Computed values

r²SCAN predicts that NbLaCa2O6 (R3) has a static εr of 21.1. As measured, NbLaCa2O6 (P21/c) has a static permittivity of 23 (ceramic, at microwave frequency).

r²SCAN predicts that Ir2NbYSb2 (Pmn21) has a static εr of 22.8.

r2SCAN and r2SCAN+rVV10 predicts that ordered In0.75Al0.25Sb (I-42m) has a static εr of 15.2.

r²SCAN predicts that SrGaGeH (P3m1) has a static εr of 19.4.

r²SCAN gives SnIn2ZnO6 (R3) a static εr of 13.3.

r2SCAN and r2SCAN+rVV10 predicts that Ba4Se3S (R-3m) has a static εr of 12.1.

r2SCAN and r2SCAN+rVV10 predicts that SnAg2SrSeS3 (P1) has a static εr of 14.0.

r²SCAN predicts that Ti2Ru3Sb2 (R3m) has a static εr of 48.1.

r²SCAN predicts that CaY2HfO6 (R3) has a static εr of 14.4.

r2SCAN+U and HSE06 predicts that CrTmTeO6 (P-31c) has a static εr of 11.6.

r²SCAN gives La4Zr3O12 (P-1) a static εr of 22.5.

r²SCAN gives Pd3Nb2Se8 (Pbam) a static εr of 15.1.